Simulation summary

r2SCAN meta-GGA gives Nb₂HfN₃ (P3̄m1) (at 7.5 GPa) a mean density of states in a window of roughly ±0.2 eV centred on EF of 0.401 states/eV per atom.
DFT-LDA gives MnIr (P4/mmm) (ε = +3% along [110], all other strain components zero) a mean density of states in a window of roughly ±0.2 eV centred on EF of 1.155 states/eV per atom, a mean magnitude of the group velocity on the Fermi surface of 4.396 10⁵ m/s, a spin polarization near the Fermi level of 5.04 % and a longitudinal stress in uniaxial tension (+) or compression (−) of 15.29 GPa.
DFT (PBEsol) gives CuIr (Cmmm) (using the CoCu cell parameters) a mean density of states in a window of roughly ±0.2 eV centred on EF of 0.856 states/eV per atom and a mean magnitude of the group velocity on the Fermi surface of 4.409 10⁵ m/s.
DFT (PBE) gives MoCo (R-3m) (on the lattice of MoRu) a mean density of states in a window of roughly ±0.2 eV centred on EF of 1.412 states/eV per atom, a mean magnitude of the group velocity on the Fermi surface of 3.580 10⁵ m/s, a spin polarization near the Fermi level of -18.80 %, a largest single-site spin moment (m_max) of 1.265 Bohr magnetons, an unscreened plasma energy averaged over polarisation directions of 6.660 eV and a free-carrier plasma energy in the ab plane of 7.033 eV.